Simulation summary

Q: What does r2SCAN + one-dimensional multiphonon theory with HSE06 coupling give for Ti_In in cubic indium phosphide in F-43m (net spin 0 μB at charge +1 and 1 μB at charge 0) (remark: other routes probably dominate; depends on where the coupling is taken; such values missed their lab check badly, and real capture can be far faster)?
A: The direct nonradiative multiphonon electron capture cross section at T = 300 K, initial charge state +1 is 2.7e-23 cm².

Q: What does DD-r2SCAN + one-dimensional multiphonon theory with HSE06 coupling give for O_As–V_As in zinc-blende gallium arsenide (net spin 1 μB at charge +1 and 0 μB at charge 0, in a metastable form at charge +1) (remark: one charge is never the lowest (negative U); one vibration describes it poorly; from an extrapolated curve; such values missed their lab check badly, and real capture can be far faster)?
A: The σp(T = 300 K) for direct multiphonon capture of a hole at a defect of charge 0 is 7.4e-15 cm².

Task: estimate the HSE06 + one-dimensional multiphonon theory result for C_O–La_Hf in baddeleyite-type hafnia (on the O site with 4 Hf neighbours at a mean 2.20 Å, net spin 1 μB at charge 0 and 0 μB at charge -1) (remark: such values missed their lab check badly, and real capture can be far faster).
Answer: direct nonradiative multiphonon electron capture cross section at T = 300 K, initial charge state 0 2.7e-19 cm², direct nonradiative multiphonon electron capture cross section at T = 150 K, initial charge state 0 5.2e-20 cm², direct nonradiative multiphonon electron capture cross section at T = 450 K, initial charge state 0 1.4e-18 cm², direct multiphonon electron capture coefficient at 300 K for the defect in charge state 0 2.5e-12 cm³/s and Ea of the electron capture cross section around 300 K, defect initially in charge state 0 0.09 eV

Task: estimate the r2SCAN + one-dimensional multiphonon theory with HSE06 coupling result for Pb on Zn's site in wurtzite ZnO in P63mc (net spin 1 μB at charge +1 and 0 μB at charge 0) (remark: other routes probably dominate; depends on where the coupling is taken; such values missed their lab check badly, and real capture can be far faster).
Answer: σp(T = 300 K) for direct multiphonon capture of a hole at a defect of charge 0 1.4e-17 cm²